First-principles data

Task: estimate the r2SCAN result for Au4InMg2Sn (R-3m).
Answer: interband ε_2 at 0.5 eV 90, interband ε_2 at 0.75 eV 68, interband ε_2 at 1 eV 70, interband ε_2 at 1.25 eV 69, interband ε_2 at 1.5 eV 45 and interband ε_2 at 2 eV 21

Q: What does r2SCAN give for CHf2Te (P63/mmc)?
A: The interband ε_2 at 3 eV is 8.9 and the interband ε_2 at 5 eV is 12.

Task: estimate the r2SCAN result for La3Mg7Rh4 (C2/m).
Answer: interband ε_2 at 3 eV 12 and interband ε_2 at 5 eV 5.1

Task: estimate the r2SCAN+rVV10 result for SrGe2As2 (R-3m).
Answer: interband ε_2 at 0.5 eV 2.7, interband ε_2 at 0.75 eV 5.9, interband ε_2 at 1 eV 10, interband ε_2 at 1.25 eV 13, interband ε_2 at 1.5 eV 13 and interband ε_2 at 2 eV 15

Task: estimate the r2SCAN+rVV10 result for Al2LaSb4Sr2 (C2/m).
Answer: interband ε_2 at 0.5 eV 11, interband ε_2 at 0.75 eV 8.6, interband ε_2 at 1 eV 6.4, interband ε_2 at 1.25 eV 6.8, interband ε_2 at 1.5 eV 6.9 and interband ε_2 at 2 eV 11

Q: What does r2SCAN give for Cu4NiSc5 (P4/mmm)?
A: The interband ε_2 at 0.5 eV is 74, the interband ε_2 at 0.75 eV is 26, the interband ε_2 at 1 eV is 10, the interband ε_2 at 1.25 eV is 6.1, the interband ε_2 at 1.5 eV is 5.5 and the interband ε_2 at 2 eV is 6.1.

Task: estimate the r2SCAN result for AsLa2Pt8 (Amm2).
Answer: interband ε_2 at 0.5 eV 73, interband ε_2 at 0.75 eV 49, interband ε_2 at 1 eV 43, interband ε_2 at 1.25 eV 38, interband ε_2 at 1.5 eV 33 and interband ε_2 at 2 eV 22

Task: estimate the r2SCAN result for IrPd2Al3 (P4/mmm).
Answer: interband ε_2 at 3 eV 8.2 and interband ε_2 at 5 eV 6.4

Task: estimate the r2SCAN result for Ge2PtSr2 (C2/m).
Answer: interband ε_2 at 3 eV 9.6 and interband ε_2 at 5 eV 6.5

Task: estimate the r2SCAN result for CrB-type GaPr.
Answer: interband ε_2 at 3 eV 11 and interband ε_2 at 5 eV 11

Task: estimate the r2SCAN result for GaSn2 (C2/m).
Answer: interband ε_2 at 3 eV 9.7 and interband ε_2 at 5 eV 1.8

Task: estimate the r2SCAN result for Ga2Si3Sr3 (Cmcm).
Answer: interband ε_2 at 3 eV 13 and interband ε_2 at 5 eV 6.3

Q: What does r2SCAN give for YTi3Bi4 (Fmmm)?
A: The interband ε_2 at 3 eV is 16 and the interband ε_2 at 5 eV is 10.

Task: estimate the r2SCAN result for Ni6P4Sc (P-6m2).
Answer: interband ε_2 at 0.5 eV 69, interband ε_2 at 0.75 eV 52, interband ε_2 at 1 eV 31, interband ε_2 at 1.25 eV 24, interband ε_2 at 1.5 eV 17 and interband ε_2 at 2 eV 14

Q: What does r2SCAN give for Ge4LaSc2 (Immm)?
A: The interband ε_2 at 0.5 eV is 63, the interband ε_2 at 0.75 eV is 49, the interband ε_2 at 1 eV is 28, the interband ε_2 at 1.25 eV is 18, the interband ε_2 at 1.5 eV is 17 and the interband ε_2 at 2 eV is 16.

Task: estimate the r2SCAN result for Pt2In2Ga (Immm).
Answer: interband ε_2 at 3 eV 9.1 and interband ε_2 at 5 eV 9.6

Task: estimate the r2SCAN result for AgCa2Zn (Amm2).
Answer: interband ε_2 at 0.5 eV 81, interband ε_2 at 0.75 eV 42, interband ε_2 at 1 eV 22, interband ε_2 at 1.25 eV 19, interband ε_2 at 1.5 eV 13 and interband ε_2 at 2 eV 8.1

Q: What does r2SCAN give for AlNi3Zn2 (P-3m1)?
A: The interband ε_2 at 0.5 eV is 24, the interband ε_2 at 0.75 eV is 9.5, the interband ε_2 at 1 eV is 9.4, the interband ε_2 at 1.25 eV is 11, the interband ε_2 at 1.5 eV is 13 and the interband ε_2 at 2 eV is 11.

Task: estimate the r2SCAN result for Al4CuGa2La (P4/mmm).
Answer: interband ε_2 at 0.5 eV 63, interband ε_2 at 0.75 eV 53, interband ε_2 at 1 eV 31, interband ε_2 at 1.25 eV 34, interband ε_2 at 1.5 eV 30 and interband ε_2 at 2 eV 22

Q: What does r2SCAN give for Co2IrPa (P4/mmm)?
A: The interband ε_2 at 0.5 eV is 10, the interband ε_2 at 0.75 eV is 19, the interband ε_2 at 1 eV is 19, the interband ε_2 at 1.25 eV is 17, the interband ε_2 at 1.5 eV is 20 and the interband ε_2 at 2 eV is 22.

Task: estimate the r2SCAN result for MgZrCoRh (P4mm).
Answer: interband ε_2 at 0.5 eV 59, interband ε_2 at 0.75 eV 47, interband ε_2 at 1 eV 48, interband ε_2 at 1.25 eV 31, interband ε_2 at 1.5 eV 24 and interband ε_2 at 2 eV 17

Task: estimate the r2SCAN result for La5RuSi2 (Pbam).
Answer: interband ε_2 at 0.5 eV 51, interband ε_2 at 0.75 eV 34, interband ε_2 at 1 eV 28, interband ε_2 at 1.25 eV 25, interband ε_2 at 1.5 eV 22 and interband ε_2 at 2 eV 20

Q: What does r2SCAN give for Bi2Pd7Se2 (C2/m)?
A: The interband ε_2 at 0.5 eV is 53, the interband ε_2 at 0.75 eV is 35, the interband ε_2 at 1 eV is 30, the interband ε_2 at 1.25 eV is 27, the interband ε_2 at 1.5 eV is 24 and the interband ε_2 at 2 eV is 19.

Q: What does r2SCAN give for PdSnYb (P-62m)?
A: The interband ε_2 at 3 eV is 10 and the interband ε_2 at 5 eV is 7.6.